Computed values

gas-phase dissociation AlBr3(NCMe) → AlBr3 + MeCN, NCMe: acetonitrile / CCSD(T)//ωB97X-D3(BJ) (remark: not checked against measurements) / BDE at 0 K: 1.18 eV
reaction IrOF₂(g) → IrF₂(g) + O(g) / PBE0-D3(BJ)//ωB97X-D3(BJ) (remark: not checked against measurements; includes a large, rough spin-orbit shift) / BDE at 0 K: 4.11 eV
reaction TeHCl(g) → TeCl(g) + H(g) / PBE0-D3(BJ)//ωB97X-D3(BJ) (remark: not checked against measurements) / BDE at 0 K: 2.50 eV
gas-phase dissociation InMe3(PH3) → InMe2(PH3) + CH3 / CCSD(T)//ωB97X-D3(BJ) (remark: not checked against measurements) / BDE at 0 K: 2.79 eV
gas-phase dissociation AlMe(NHMe) → AlMe + NHMe / PBE0-D3(BJ)//ωB97X-D3(BJ) (remark: not checked against measurements) / BDE at 0 K: 2.69 eV
the gas-phase dissociation BCl(OiPr) → B(OiPr) + Cl / ωB97M-V//ωB97X-D3(BJ) (remark: not checked against measurements) / BDE at 0 K: 3.04 eV
gas-phase dissociation InMe2(OiPr) → InMe2 + OiPr / r2SCAN-D4//ωB97X-D3(BJ) (remark: not checked against measurements) / BDE at 0 K: 3.25 eV
gas-phase dissociation Ru(Me-amd)2 → Ru(Me-amd) + Me-amd, Me-amd: N,N'-dimethylacetamidinato / ωB97M-V//ωB97X-D3(BJ) (remark: not checked against measurements; a ground state's spin is unsure) / BDE at 0 K: 4.43 eV